Task: estimate the DFT (PBEsol) result for F₂STa [P4/mmm] (under biaxial strain of +1% in the (001) plane).
Answer: calculated bandgap 0.00 eV

Q: What does optB88-vdW give for monoclinic O₆Sr₂WZn (uniaxial [010] strain of +1.5%, laterally clamped) (remark: doubtful)?
A: The electron band mass is 1.94 m₀.

Q: What does AM05 give for B₃GaP₄ [P-43m]?
A: The bulk modulus is 138 GPa.

Task: estimate the WC result for Al₄C₅HfZr [R3m] (under biaxial strain of -3% in the (0001) plane).
Answer: electronic DOS in a window of about ±0.4 eV centered on the Fermi energy 0.152 states/eV per atom